Mn6AlSi [P4/mmm], transition: Curie by r²SCAN -> energy of the spin-disordered state relative to the magnetically ordered state 154 meV per spin, local magnetic moment ratio m_disordered/m_ordered 104 %, pressure difference Δp (magnetically disordered minus ordered) 4.0 GPa
Bi2Mg4O9 [P-3c1] by r²SCAN -> phononic thermal conductivity κph parallel to the crystallographic a axis at 300 K from the BTE at the r2SCAN level 7.49 W/m·K, lattice thermal conductivity along the b axis at 300 K (BTE, r2SCAN) 7.49 W/m·K, phonon thermal conductivity along the c axis at 300 K from r2SCAN Boltzmann transport calculations 9.07 W/m·K, thermal-conductivity-weighted median phonon mean free path at 300 K from r2SCAN BTE calculations 94.7 nm, mean κ_lat at 300 K with no phonon–isotope scattering (r2SCAN phonon BTE) 8.09 W/m·K, four-phonon scattering fraction for heat-carrying modes at 300 K from the Boltzmann transport equation with r2SCAN 2.9 %
YWN2 [Pnma], (110) surface by r²SCAN+rVV10 -> surface formation energy 2.52 J m⁻²
PdAsSe [P2_13] by anisotropic Eliashberg theory in r²SCAN -> anisotropic Migdal–Eliashberg critical temperature Tc (r²SCAN, SOC-corrected where applicable) 1.6 K
CdAsP [I212121] by r²SCAN -> enthalpy of formation -0.15 eV atom⁻¹
Li2CdGeTe4 [I-42m] by r²SCAN -> B0 29 GPa
SrGe2 [P-3m1] by isotropic Eliashberg theory in r²SCAN -> isotropic Eliashberg Tc (r2SCAN, SOC-corrected where applicable) 0.0 K
V6AlGe [Pm-3] by r²SCAN -> V/N 13.5 Å³/atom
ThCoSn [P-62m] by r²SCAN -> shear elastic modulus 52 GPa, elastic modulus 136 GPa
Pd2InAl [P4/mmm] by r²SCAN -> Ep,mid/Ep,max of the three principal plasma energies 1, solar absorptance αs (flat surface) 32 %, visible light transmittance of a film 200 nm thick 0.00 %, plasmonic quality factor −ε1/ε2 at 555 nm 0.00, reflectance R at λ = 555 nm 43 %, reflectance contrast between polarisations at 555 nm 15 points
YPd4AuAl2 [I4/mmm] by r²SCAN -> enthalpy of formation -0.92 eV atom⁻¹
Pd3AgBi [Cm] by r²SCAN+rVV10 -> B0 140 GPa